Computed values

formula & space group & system & functional & remark & result \\
\hline
niobium nitride (Nb4N3) & I4/mmm, No. 139 & migration of the H interstitial & PBEsol on rescaled r2SCAN geometries & not checked against measurements; a lower path may have been missed & migration barrier for diffusion in three dimensions (without zero-point energy) 3.55 eV; migration barrier for diffusion in three dimensions (with zero-point energy from r2SCAN) 3.67 eV \\
polar orthorhombic (Pca21) Hf0.5Zr0.5O2 with Al on 6.25% of the cation sites and F on 3.12% of the anion sites & - & no applied stress, one SQS realization with cell contents Hf15Zr15Al2O62F2 & r2SCAN+rVV10 & - & volume per cation site 33.36 Å³; mean polar displacement of the anions from their fluorite sites 0.253 Å \\
(001)-oriented monoclinic HfO2 on amorphous SiO2 & - & Si atom (bonded to 3 O at 1.66 to 1.71 Å and 1 Hf at 3.08 Å; 1.3 Å from the defect's centre; 0.7 Å into the amorphous SiO2 from the interface) at an O vacancy (charge 0; 0.6 Å into the amorphous SiO2 from the interface) in a stack & r2SCAN ΔSCF on HSE06 geometries & atoms' shifts narrowly missed their lab check; one small model of the interface; the frozen core made Si's shifts 12% too large in test molecules & core-level Si 2p binding-energy shift (relative to the mean line inside the amorphous SiO2 without the defect) -2.21 eV \\
OH-terminated α-cristobalite SiO2(101), 4.9 single SiOH/nm² & - & reaction O-La(iPrCp)2* + O3 → O-La(iPrCp)(iPrCpO3)* (oxidant's insertion; following O-H* + La(iPrCp)3 → O-La(iPrCp)2* + iPrCpH; the grafted La is bonded to two O and two OH of the surface), 1.63 nm² simulation cell & rev-vdW-DF2//r2SCAN+rVV10 & not checked against measurements; other bonds change too; the reference surface relaxed to a lower form & reaction energy (from the separated reactants to the product) -2.36 eV \\
reaction of HF with GeH2(SiH3)–SiH3 (model compound for SiGe) that cleaves the Ge–Si linkage in aqueous solution & - & 2 additional explicit water molecules, 1 M etchant, direct pathway without adduct formation & r2SCAN-D4/SMD//B3LYP-D4 & this method missed its lab check; the change with temperature is unreliable; ωB97M-V's barriers for Ge and SiGe are far above those from measured etch rates & log10 of the Eyring rate per bond in s⁻¹ (80 °C, 1 mol/L of etchant) -15.4 \\
2H-AlN & - & Ca substituting for Al adjacent to a vacancy on the N sublattice (Ca_{Al}–V_{N}), spin state with total moment 1 μB for defect charge +1 and 0 μB for defect charge 0 & HISS + one-dimensional multiphonon theory with HSE06 coupling & such values missed their lab check badly, and real capture can be far faster & direct multiphonon capture cross-section at 300 K (hole capture at charge 0) 1.7e-17 cm² \\
NbN & P-6m2 & F migration by the interstitial mechanism, in the fastest direction, along [001] & r2SCAN+rVV10 + harmonic transition-state theory on rescaled r2SCAN geometries and vibrations & not checked against measurements & log10 of the diffusivity in m²/s (100 °C) -47.4; log10 of the diffusivity in m²/s (400 °C) -29.0; log10 of the diffusivity in m²/s (800 °C) -20.4; activation energy of diffusion (Arrhenius slope at 400 °C) 3.07 eV; log10 of the diffusion prefactor D0 in m²/s (400 °C) -6.0 \\
amorphous In-Ga-Zn-O (In:Ga:Zn = 1:4:1) & - & O atom (of a hydroxyl; neighbours Ga at 1.91 Å (which has 5 O), Ga at 1.95 Å (5 O); H at 0.980 Å; 0.98 Å from the defect) at interstitial H (charge -1; as a hydroxyl; nearest metals Ga at 2.4 Å, Ga at 2.6 Å, Zn at 2.7 Å, Ga at 2.8 Å and In at 3.0 Å) & HSE06 ΔSCF on r2SCAN geometries & a learned potential made the glass; it may ionize in a larger cell; metals trap two of the electrons, and in HSE06 such forms are almost never as stable as charge +1; without the cell's charged background, about 0.2 eV higher per unit of positive charge & core-level O 1s binding-energy shift (relative to its element's mean in the defect-free film) 1.71 eV \\
aqueous-phase complexation reaction Hf(OH)4(H2O)2 + C6H15NO3 ⇌ Hf(C6H12NO3)(OH)(H2O)2 + 3 H2O & - & ligand, in any protonation state: triethanolamine & LC-ωPBE-D3(BJ)/SMD//B3LYP-D4 with no outer waters & not checked against measurements, and ωB97M-V/SMD's mean absolute error on binding constants is 9.3 log units & log10 of the equilibrium constant at 25 °C 10.0 \\
the aqueous conversion of [Cu(C6H5N3)2(H2O)4]²⁺ (octahedral, doublet, ligand bound by 2 ring N, protonated at ring N ×2) to [Cu(C6H5N3)2(H2O)2]²⁺ (square planar, doublet, ligand bound by 2 ring N, protonated at ring N ×2) & - & balanced by liquid water; ligand, in any protonation state: benzotriazole & PBE0-D3(BJ)/SMD//B3LYP-D4 with no outer waters & not checked against measurements & standard Gibbs energy change at 25 °C 10.1 kJ/mol \\
reaction Hf(CH3)2Cp2(g) + SiH3N(CH3)2(g) → HfSi(s) + 2 CpH(g) + HN(CH3)2(g) + 1/2 C2H4(g) + CH4(g) & - & - & optB88-vdW//rev-vdW-DF2 & this method missed its lab check, putting depositions too far uphill & electronic reaction energy 0.99 eV; reaction free energy with each gas at 1 bar (200 °C) -0.51 eV; reaction free energy with each gas at 1 bar (300 °C) -0.85 eV; reaction free energy with each gas at 1 bar (400 °C) -1.17 eV \\
Cu_4 cluster on the clean GaAs(110) surface & - & lowest-energy isomer identified, without surface reaction & r2SCAN+rVV10 & this method missed its lab check; an atom lies within the surface; includes a change of depth between the clusters; rests on an intact structure that is metastable against reacting with the surface & energy to split into adsorbed clusters of 2 and 2 atoms 0.46 eV \\